Crystal, Method, Remark, Allen-Feldman thermal conductivity at 300 K [W m-1 K-1], Coefficient of thermal diffusivity at 300 K [mm²/s]
a-Al0.76Zr0.24OxNy (N/(N+O) = 0.4), r²SCAN+rVV10, a learned potential made the glass; this method failed its lab check; its conductivities tend to be low, 1.17, 0.491
"a-SnO2-GeO2-ZnO-Al2O3 (18.6 mol% GeO2, 9.3 mol% ZnO and 3.1 mol% Al2O3, balance SnO2)", r²SCAN+rVV10, a learned potential made the glass; this method failed its lab check; its conductivities tend to be low, 0.789, 0.318